{"compound": "Ti₂VPt", "space_group": "No. 131", "method": "DFT-r2SCAN", "interband ε2 (3 eV)": 13, "interband ε2 (5 eV)": 11}
{"compound": "La2NiGa7", "space_group": "P4mm", "method": "DFT-r2SCAN", "interband ε2 (3 eV)": 17, "interband ε2 (5 eV)": 7.6}
{"compound": "Y₂RhIrAl₄", "space_group": "No. 38", "method": "DFT-r2SCAN", "interband ε2 (0.5 eV)": 51, "interband ε2 (0.75 eV)": 36, "interband ε2 (1 eV)": 26, "interband ε2 (1.25 eV)": 23, "interband ε2 (1.5 eV)": 19, "interband ε2 (2 eV)": 16}
{"compound": "BaPtZnIn₂", "space_group": "No. 129", "method": "DFT-r2SCAN", "interband ε2 (0.5 eV)": 62, "interband ε2 (0.75 eV)": 36, "interband ε2 (1 eV)": 29, "interband ε2 (1.25 eV)": 24, "interband ε2 (1.5 eV)": 25, "interband ε2 (2 eV)": 16}
{"compound": "SrMg2In", "space_group": "P4/nmm", "method": "DFT-r2SCAN", "interband ε2 (0.5 eV)": 24, "interband ε2 (0.75 eV)": 26, "interband ε2 (1 eV)": 38, "interband ε2 (1.25 eV)": 41, "interband ε2 (1.5 eV)": 31, "interband ε2 (2 eV)": 21}
{"compound": "HfZrGa", "space_group": "No. 69", "method": "DFT-r2SCAN", "interband ε2 (3 eV)": 13, "interband ε2 (5 eV)": 7.8}
{"compound": "SrLaPt₈B₂", "space_group": "No. 191", "method": "DFT-r2SCAN", "interband ε2 (3 eV)": 15, "interband ε2 (5 eV)": 6.0}
{"compound": "Er2Mo2C3", "space_group": "C2/m", "method": "DFT-r2SCAN", "interband ε2 (0.5 eV)": 34, "interband ε2 (0.75 eV)": 34, "interband ε2 (1 eV)": 25, "interband ε2 (1.25 eV)": 24, "interband ε2 (1.5 eV)": 18, "interband ε2 (2 eV)": 14}
{"compound": "Mo₂MnSnN", "space_group": "No. 123", "method": "DFT-r2SCAN", "interband ε2 (3 eV)": 14, "interband ε2 (5 eV)": 10}
{"compound": "Ni3Ge2", "space_group": "Pnma", "method": "DFT-r2SCAN", "interband ε2 (0.5 eV)": 107, "interband ε2 (0.75 eV)": 54, "interband ε2 (1 eV)": 32, "interband ε2 (1.25 eV)": 27, "interband ε2 (1.5 eV)": 26, "interband ε2 (2 eV)": 14}
{"compound": "CuGe", "space_group": "No. 194", "method": "DFT-r2SCAN", "interband ε2 (0.5 eV)": 40, "interband ε2 (0.75 eV)": 50, "interband ε2 (1 eV)": 47, "interband ε2 (1.25 eV)": 33, "interband ε2 (1.5 eV)": 37, "interband ε2 (2 eV)": 22}
{"compound": "Sc₄RhPd₂In", "space_group": "No. 166", "method": "DFT-r2SCAN", "interband ε2 (3 eV)": 8.4, "interband ε2 (5 eV)": 11}
{"compound": "Nb2Co6B", "space_group": "Fm-3m", "method": "DFT-r2SCAN", "interband ε2 (0.5 eV)": 54, "interband ε2 (0.75 eV)": 38, "interband ε2 (1 eV)": 36, "interband ε2 (1.25 eV)": 32, "interband ε2 (1.5 eV)": 41, "interband ε2 (2 eV)": 42}
{"compound": "Zr₂MoZn", "space_group": "No. 123", "method": "DFT-r2SCAN", "interband ε2 (0.5 eV)": 71, "interband ε2 (0.75 eV)": 44, "interband ε2 (1 eV)": 30, "interband ε2 (1.25 eV)": 23, "interband ε2 (1.5 eV)": 18, "interband ε2 (2 eV)": 18}
{"compound": "MoZn₂", "space_group": "No. 227", "method": "DFT-r2SCAN", "interband ε2 (3 eV)": 16, "interband ε2 (5 eV)": 8.4}
{"compound": "YRuIr₂B", "space_group": "No. 123", "method": "DFT-r2SCAN", "interband ε2 (0.5 eV)": 18, "interband ε2 (0.75 eV)": 31, "interband ε2 (1 eV)": 21, "interband ε2 (1.25 eV)": 14, "interband ε2 (1.5 eV)": 13, "interband ε2 (2 eV)": 15}